Simulation summary

DD-RSH-CAM with spin-orbit coupling gives CsInSBr2 in Cmce, no. 64 a calculated band gap of 5.08 eV. r2SCAN gives ThIrAu in P4/nmm a calculated band gap of 0.00 eV. r2SCAN predicts that Ba3Ti2GeO9 in Cm, no. 8 has a calculated band gap of 2.68 eV. r2SCAN gives MgSiAsP in I2_12_12_1, no. 24 a calculated band gap of 1.56 eV. evGW0 predicts that CaHfO3 in R3c has a calculated band gap of 7.38 eV. DD-r²SCANH with spin-orbit coupling gives BaAsS3 in P2_1/c, no. 14 a calculated band gap of 3.90 eV. r²SCAN+rVV10 gives Nb2CCl2 in R-3m, no. 166 a calculated band gap of 0.00 eV. In the lab, Nb2CCl2 (MXene) shows a band gap of 0 eV (a metal, no gap). r2SCAN predicts that Zr3Fe8In in P-4m2, no. 115 has a calculated band gap of 0.00 eV.